crystal & space group & functional & remark & result \\
\hline
ScCuSSe & P3m1 & PET-OMat-S+D3(BJ) (machine-learned potential) & - & shear modulus (Hill average) 25.76 GPa; Young's modulus (Hill average) 70.39 GPa; elastic constant C11 137.9 GPa; elastic constant C12 66.27 GPa; elastic constant C13 62.28 GPa; elastic constant C33 134.0 GPa \\
Cs2VMnF6 & Fm-3m & SevenNet-0 (machine-learned potential) & - & shear modulus (Hill average) 25.97 GPa; Young's modulus (Hill average) 67.41 GPa; elastic constant C11 86.62 GPa; elastic constant C12 40.07 GPa; elastic constant C44 27.94 GPa; Poisson's ratio (Hill average) 0.298 \\
Nb4Ti3Mo2 & P-3m1 & MACE-MPA-0 (machine-learned potential) & - & shear modulus (Hill average) 28.27 GPa; Young's modulus (Hill average) 79.83 GPa; elastic constant C11 191.6 GPa; elastic constant C12 126.0 GPa; elastic constant C13 132.8 GPa; elastic constant C33 196.2 GPa \\
Fr2AgAu5S4 & P-1 & PET-MAD-S 1.6 (machine-learned potential) & doubtful: it relaxed to a cell whose proportions differ from the given one's by over 8% & shear modulus (Hill average) 6.18 GPa; Young's modulus (Hill average) 15.63 GPa; highest zone-centre vibration of the computed cell 332.7 cm⁻¹; energy of mixing from FrAg3S2 and FrAu3S2 in the P-3m1 structure -5.941 meV/atom; Poisson's ratio (Hill average) 0.265; longitudinal speed of sound in a polycrystal 1.611 km/s \\
Li3PTe4 & P-43m & PET-OMAD-S (machine-learned potential) & - & shear modulus (Hill average) 3.14 GPa; Young's modulus (Hill average) 8.28 GPa; elastic constant C11 14.78 GPa; elastic constant C12 4.04 GPa; elastic constant C44 2.16 GPa; Poisson's ratio (Hill average) 0.319 \\
V6CuNi & Pm-3 & PET-OMat-S (machine-learned potential) & - & shear modulus (Hill average) 80.38 GPa; Young's modulus (Hill average) 208.8 GPa; elastic constant C11 331.9 GPa; elastic constant C12 93.89 GPa; elastic constant C44 61.50 GPa; Poisson's ratio (Hill average) 0.299 \\
Hg5S2Se2Te & R3m & DFT-PBEsol & - & shear modulus (Hill average) 14.08 GPa; Young's modulus (Hill average) 38.69 GPa; elastic constant C11 70.91 GPa; elastic constant C12 44.68 GPa; elastic constant C13 36.42 GPa; elastic constant C33 83.50 GPa \\
WCu2Al & P4mm & MACE-MPA-0 (machine-learned potential) & - & shear modulus (Hill average) 60.98 GPa; Young's modulus (Hill average) 165.2 GPa; elastic constant C11 305.7 GPa; elastic constant C12 156.7 GPa; elastic constant C13 170.0 GPa; elastic constant C33 180.3 GPa \\